Computed values

Bi2GeSb2Te4 [P-3m1, trigonal] by r2SCAN+D4 -> modulus of rigidity 22 GPa, elastic modulus 54 GPa
NbVP2S6 [C2, monoclinic] by DFT-r2SCAN -> modulus of rigidity 13 GPa, elastic modulus 33 GPa
Ce2MnN3 [Immm, orthorhombic] by DFT-r2SCAN -> modulus of rigidity 105 GPa, elastic modulus 258 GPa
V2OSe2 [I4/mmm, tetragonal] by DFT-r2SCAN -> modulus of rigidity 28 GPa, elastic modulus 66 GPa
FeGa2AlO6 [P-6m2, hexagonal] by r2SCAN+U -> modulus of rigidity 87 GPa, elastic modulus 229 GPa
Ti3Ta3Mn6Ge5Si [Pm] by DFT-r2SCAN -> modulus of rigidity 89 GPa, elastic modulus 222 GPa
V2PtSnSb2 [Cmcm, orthorhombic] by DFT-r2SCAN -> modulus of rigidity 35 GPa, elastic modulus 93 GPa
Mg5VO6 [C2/m, monoclinic] by r2SCAN+U -> modulus of rigidity 129 GPa, elastic modulus 310 GPa
ScCuSn [F-43m, cubic] by DFT-r2SCAN -> modulus of rigidity 62 GPa, elastic modulus 152 GPa
Mn2FeGa [I4/mmm, tetragonal] by DFT-r2SCAN -> modulus of rigidity 52 GPa, elastic modulus 134 GPa
CeCrCoB6 [Imm2, orthorhombic] by DFT-r2SCAN -> modulus of rigidity 192 GPa, elastic modulus 453 GPa
Re3Tc5OsGe [Pm] by DFT-r2SCAN -> modulus of rigidity 126 GPa, elastic modulus 335 GPa
FeCoGa [P-3m1, trigonal] by DFT-r2SCAN -> modulus of rigidity 48 GPa, elastic modulus 131 GPa
Na4CdO3 [Cc] by r2SCAN+rVV10 -> modulus of rigidity 21 GPa, elastic modulus 56 GPa
Na2Ti3N4 [P-3m1, trigonal] by DFT-r2SCAN -> modulus of rigidity 40 GPa, elastic modulus 107 GPa
CaHg2As2 [P-3m1, trigonal] by r2SCAN+rVV10 -> modulus of rigidity 19 GPa, elastic modulus 52 GPa
Mn2Al2O7 [P2/m, monoclinic] by DFT-r2SCAN -> modulus of rigidity 110 GPa, elastic modulus 282 GPa
Li2Mn2GeO5 [P21, monoclinic] by DFT-r2SCAN -> modulus of rigidity 34 GPa, elastic modulus 90 GPa
Cu2CdMn3O8 [P4332] by r2SCAN+rVV10 -> modulus of rigidity 61 GPa, elastic modulus 163 GPa
ZrTi2Fe2Rh3Sn3 [P3m1, trigonal] by DFT-r2SCAN -> modulus of rigidity 60 GPa, elastic modulus 158 GPa
TmHf3O3N3 [I213, cubic] by DFT-r2SCAN -> modulus of rigidity 95 GPa, elastic modulus 247 GPa
3R-AgScO2 by DFT-r2SCAN -> modulus of rigidity 40 GPa, elastic modulus 109 GPa
LiZnBeAlO4 [I-4, tetragonal] by r2SCAN+rVV10 -> modulus of rigidity 75 GPa, elastic modulus 192 GPa
Nd2TiVO6 [P21/c, monoclinic] by DFT-r2SCAN -> modulus of rigidity 86 GPa, elastic modulus 222 GPa